Calculated properties

Q: What does PBEsol give for neutral antisite Se on the S sublattice (site 3 of 7) in Cd7HgS7Se [R3m] (relative to the pure elements, supercell of 48 atoms)?
A: The formation energy is 0.17 eV.

Q: What does rMS-RPBEl give for InAl4As2Sb3 [Cm]?
A: The CBM effective mass is 0.27 m_e.

In experiments on MgTiO3 (geikielite (hexagonal), R-3), the refractive index is 2.19 (mean index).
Q: What does r²SCAN give for LiNbO3-type MgTiO3?
A: The photon energy at which the absorption coefficient reaches 10 μm⁻¹ is 4.003 eV, the reflectance R at λ = 589 nm is 15.78 %, the n(589 nm) is 2.318, the optical constant k at λ = 589 nm is 0.000, the n(193 nm) is 2.032 and the optical constant k at λ = 193 nm is 0.685.

Q: What does LDA give for neutral antisite Y on the Mg sublattice (site 1 of 2) in Mg2YBiO6 [R3] (relative to the pure elements, supercell of 40 atoms) (remark: doubtful: it includes the strain energy of another functional's geometry)?
A: The formation energy is -2.74 eV.

Task: estimate the HSE12s result for the (100) surface of RuIr2Cu2Al4 [I-4m2] (film 4.0 angstroms in thickness) (remark: doubtful: it includes the strain energy of another functional's geometry).
Answer: surface energy per unit area 0.78 J/m²

Task: estimate the mTASK result for a neutral interstitial O atom in La2AsSe [R-3m] (28-atom supercell).
Answer: DOS near E_F (about ±0.4 eV) 0.300 states/eV per atom

Task: estimate the r²SCAN+D3(BJ) result for vanadium at the Nb position in 1T-NbSe2 (1 out of 9).
Answer: lattice parameter along the a axis 3.492 Å, unit cell dimension c 6.229 Å, average of the 6 shortest interatomic distances from the doping site 2.567 Å and ΔV_atom/V_atom 0.293 %

Task: estimate the PET-MAD-S 1.6 (machine-learned potential) result for NbVMoSi2 [Cmmm].
Answer: E_f -0.53 eV/atom